Crystal	Space group	Functional	Energy of formation [eV/atom]
KNaTl$_{2}$Br$_{4}$	P2/m	mBEEF	-1.47
ordered Mg$_{0.5}$Hg$_{0.5}$S	C2/m	DFT-r2SCAN	-0.93